Simulation summary

r²SCAN predicts that Se substituting for Ge in LiNbO3-type ZnGeO3 (R3c) (1 in 8) has a substitution energy of 4.81 eV.

HSE predicts that Be2Ge4MgN8Zn (Pm, no. 6) has a calculated band gap of 3.10 eV.

MVS predicts that the (11-20) surface of SrZn2 (P6/mmm) (11.1 Å film) has a density of states within about 0.2 eV of the Fermi level of 0.682 states/eV per atom.

r²SCAN predicts that a tin atom occupying an indium lattice site (site 2 of 4) in As3In4N (P2_1, no. 4) (1/16 substitution) has a calculated gap between filled and empty levels of 0.000 eV.

r2SCAN+SOC predicts that a lead atom occupying a tin lattice site (site 1 of 7) in Co2Sn13 (P-1, no. 2) (1/26 substitution) has a density of states within about 0.4 eV of the Fermi level of 0.401 states/eV per atom.

r²SCAN gives Cd4Sn3GeAs8 (C2) a volume of 27.7 Å³ per atom.

optB88-vdW predicts that the (001) surface of Y2SiS (I41/amd) (11.3 Å film) has a work function of 4.02 eV.

vdW-DF-C09 gives the neutral germanium self-interstitial in Ge2SSb4Te7 (Pm, no. 6) (28 atoms per supercell, pure elements as reference) (remark: doubtful: it includes the strain energy of another functional's geometry) a defect formation energy of 1.71 eV.

GGA-PBEsol gives Ag3Ga4InS8 (P4/m, no. 83) a volume of 20.2 Å³ per atom.

DFT-LDA gives niobium(IV) selenide (P6_3/mmc, no. 194) a density of states within about 0.4 eV of the Fermi level of 0.617 states/eV per atom.

PET-MAD-S 1.6 (machine-learned potential) gives As substituting for Bi in Zr6CuBi2 (P31m) (1 in 6) a substitution energy of -1.51 eV.

HSE predicts that a (101) slab of AsBa4P (P4/mmm, no. 123) (13.2 Å thick) has a density of states within about 0.2 eV of the Fermi level of 0.595 states/eV per atom.

GGA-PBEsol gives a (010) slab of MgNi5P2 (Immm, no. 71) (6.4 Å thick) a density of states within about 0.2 eV of the Fermi level of 0.897 states/eV per atom.

HSE gives La4N2O3 (C2/m, no. 12) an energy of formation of -2.54 eV per atom.

vdW-DF-C09 predicts that the (100) surface of BaCoO3 (Cmcm) (11.4 Å film) has a net moment of 0.38 μB per atom.

HSE predicts that a (110) slab of AlCuIrNi (F-43m, no. 216) (8.2 Å thick) has a calculated band gap of 0.00 eV.

SevenNet-0 (machine-learned potential) predicts that a cadmium atom occupying an indium lattice site (site 1 of 2) in AlAs3In2 (P6_3mc, no. 186) (1/16 substitution) has a substitution energy of 0.14 eV.

HSE gives a (11-20) slab of Bi2O6Zn (P-31m, no. 162) (10.9 Å thick) a calculated band gap of 1.99 eV. Experiment gives bulk Bi2O6Zn (P42/mnm) an optical gap of 1.7 eV (diffuse reflectance).

HSE gives a (101) film of Fe8N (about 8 Å thick, with Co for the outermost Fe) a net moment of 2.43 μB per atom.

SevenNet-l3i5+D3(BJ) (machine-learned potential) predicts that MoSe2Te2W (C2/m, no. 12) has an energy of formation of -0.39 eV per atom.

GGA-PBEsol predicts that a nanosheet of HfS2Te2V has a density of states within about 0.4 eV of the Fermi level of 0.619 states/eV per atom, a spin polarisation near the Fermi level of 51.58 % and a largest spin moment on one atom of 1.089 μB.

DFT-LDA gives C3NZr6 (C2, no. 5) a calculated band gap of 0.00 eV.

r²SCAN gives LaZrSi (P4/nmm) a lattice constant a of 4.330 Å and a lattice constant c of 8.038 Å.

GGA-PBEsol predicts that neutral hydrogen at an interstitial site in PdV2 (Fd-3m, no. 227) (supercell of 24 atoms, under vanadium-rich conditions) has a defect formation energy of 0.05 eV.

GGA-PBEsol predicts that a carbon atom occupying a germanium lattice site (site 1 of 3) in Ge3Si (Pmma, no. 51) (1/24 substitution) has a substitution energy of 2.18 eV.

GGA-PBEsol predicts that a (110) slab of GaInSSe (Pmn2_1, no. 31) (11.8 Å thick) (remark: doubtful: the cells may differ in a second way, such as a distortion that only some of them made, so their differences needn't come from the stated change) has a calculated smallest direct gap of 1.687 eV.

r²SCAN gives a (010) slab of C2Nb3Ta (Pmn2_1, no. 31) (10.9 Å thick) a mean distance to the nearest neighbour of 2.144 Å, a distance between the film's outermost nuclei of 9.535 Å and a shortest distance between two atoms of 2.086 Å.

GGA-PBEsol predicts that AlCuNi2 (I4/mmm, no. 139) has a bulk modulus of 188 GPa.

r²SCAN predicts that CsKSe (P4/nmm) has a shear modulus (Hill average) of 6.72 GPa, a Young's modulus (Hill average) of 17.65 GPa, an elastic constant C11 of 26.82 GPa, an elastic constant C12 of 5.98 GPa, an elastic constant C13 of 12.92 GPa and an elastic constant C33 of 26.18 GPa.

GW (G0W0@r2SCAN) predicts that a sheet of Ge2SeTe (P21/m) (1 layer) has a calculated smallest direct gap of 1.029 eV.

HSE gives a (11-20) slab of Ba2CdO2S2Zn (P3m1, no. 156) (6.1 Å thick) an ionization potential of 5.22 eV.

rVV10 gives a nanosheet of MoReS3Te (Pmn2_1, no. 31) (2 monolayers) (remark: doubtful: the differences between the cells may be largely numerical noise or rounding) a density of states within about 0.2 eV of the Fermi level of 0.644 states/eV per atom.